Computed values

Mg substituting for Co at the Σ11 (113)[1-10] symmetric tilt grain boundary in fluorite CoSi2 (substituting for Co 3.6 Å from the boundary plane, one solute atom per 0.94 nm²) was studied in r2SCAN (remark: not checked against measurements), where its ΔE_seg from a substitutional site in bulk CoSi2 (negative = attractive) equals -0.60 eV. Co substituting for Si at the coincidence interface of Si-terminated CoSi2(111) with N-terminated wurtzite AlN(000-1) (substituting on the most compressed Si site, one antisite atom per 1.10 nm², matched at 9:13 surface cells, rotated by 13.9°, AlN strained by 0.7% and 0.7%) was studied in r2SCAN (remark: not checked against measurements; an idealized interface, with no sites tried inside the AlN), where its ΔE_seg from a substitutional site in bulk CoSi2 (negative = attractive) equals 0.32 eV. Within r2SCAN, Co on an interfacial Si site (coincidence interface, Si-terminated CoSi2(111) / Ta-terminated WC-type TaN(0001)) (substituting for Si 3.2 Å from the interface plane, one antisite atom per 0.86 nm², matched at 7:12 surface cells, rotated by 10.9°, TaN strained by -2.2% and -2.2%) (remark: not checked against measurements; an idealized interface, with no sites tried inside the TaN; the antisite atom relaxes over 1 Å off that site) is found to have a ΔE_seg from a substitutional site in bulk CoSi2 (negative = attractive) of 0.08 eV.